Simulation summary

r2SCAN+rVV10 gives Ca3Cu2O4Br2 in I4/mmm, #139 (evaluated at temperature T = 600 K) a percentage ratio of third-order to harmonic forces under classical thermal sampling of 25, a percent of heat-carrying phonon scattering due to four-phonon processes of 17 and a wave-like tunneling share of κ_L in percent of 17.
r2SCAN+rVV10 predicts that CsLa2CuSe4 in Cmcm has a nearest-neighbour bond length d(Cu–Se) of 2.46 Å, a nearest-neighbour bond length d(La–Se) of 2.92 Å and a nearest-neighbour bond length d(Cs–Se) of 3.51 Å.
r2SCAN+U predicts that CoRhF6 in P-1, #2 has a c_V(298 K) of 0.590 J/g·K.
r2SCAN+U predicts that AlVAsO6 in P42nm, #102 (evaluated at temperature T = 600 K) has a κ_lat of 10 W/m·K, a lattice thermal conductivity κ_l in the absence of isotopic disorder of 10 W/m·K, a lattice thermal conductivity at a grain size of 100 nm of 7.5 W/m·K, a lattice heat diffusivity of 2.5 mm²/s, a volumetric specific heat at constant volume of 4.01 MJ/(m³ K) and a heat-capacity-weighted mean anharmonic linewidth relative to frequency (%) of 2.4.